Crystal	Symmetry	System	Functional	Remark	Result	lab value
orthorhombic FeO$_{3}$Y	No. 62	-	BEEF-vdW	in its own antiferromagnetic order	magnetic moment per atom 0.00 μB per atom	-
gallium phosphide GaP	-	geometry: r2SCAN	an optimally tuned hybrid with spin-orbit coupling	-	computed E$_{gap}$ 2.31 eV	band gap 2.26 eV (approximate)
cubic potassium iodide KI	No. 225	-	DFT-PBEsol	-	ω$_{max}$(Γ) with LO-TO splitting 135 cm⁻¹; LO(Γ) frequency 135 cm⁻¹	zone-centre LO phonon 139 cm⁻¹ (rock-salt, single crystal, from assignment of second-order Raman spectra)
LiSrAl3N4	P-1	-	DFT-PBE	-	atomic volume 11.7 A^3/atom	-